First-principles data

the gas-phase protolysis BCl2NH2 + NH3 → BCl(NH2)2 + HCl | PBE0-D3(BJ)//ωB97X-D3(BJ) (remark: the same calculation in ωB97M-V missed its lab check on activation energies) | activation enthalpy at 298 K (from separated reactants, singlet path) 24.9 kJ/mol